Simulation summary

## Ba₂Au₄ZnGaIn₂ [C222]
hybrid DFT (HSE06) results
formation energy: -0.5 eV/atom

## MgTl₂Se₄ [P-42m], on the lattice of MgIn2Se4
HISS results
theoretical band gap: 1.4 eV

## Al₄BSb₅ [Imm2]
BLYP results
theoretical smallest direct gap: 0.417 eV

## Al₅P₃As₂ [I-4m2]
DFT-PBEsol results
remark: doubtful
mean electron effective mass: 0.36 m_e

## TiRhPtIn [I-4m2]
DFT (r2SCAN) results
formation energy: -0.8 eV/atom

## In₂TiF₆ [C2/m], +1.5% shear strain between [001] and [010]
TPSSh results
theoretical smallest direct gap: 2.192 eV

## ZrTiMoPd [F-43m]
MS-PBEl results
theoretical band gap: 0.0 eV

## Ti₃TaIn₂ [P4/mmm], at 2.5 GPa
hybrid DFT (HSE06) results
lowest optical phonon at the zone centre (negative if imaginary): 99.01 cm⁻¹